Calculations on an interstitial C atom at the asymmetrical (3 -4 0)/(2 -11 10) boundary of a Σ75 (52.2°) bicrystal of CsCl-type RuAl (MLIP stability rank 113/125 (rank 1 most stable), solute coverage 0.75 atoms/nm²) with DFT (r2SCAN) yield a nearest-neighbor C-Ru distance (shortest) of 1.80 angstrom and a Voronoi polyhedron volume of the C impurity of 9.2 Å^3. With DFT (r2SCAN), we obtain for C interstitial at the asymmetric 22° (10 -9 -1 7)/(5 -11 6 7) grain boundary in hcp Ru (MLIP stability rank 3/101 (rank 1 most stable), solute coverage 0.84 atoms/nm²) a nearest-neighbor C-Ru distance (shortest) of 1.95 angstrom, a Bader-analysis charge state of the carbon solute (negative = electrons gained) of -0.78 e and a Voronoi polyhedron volume of the C impurity of 9.9 Å^3.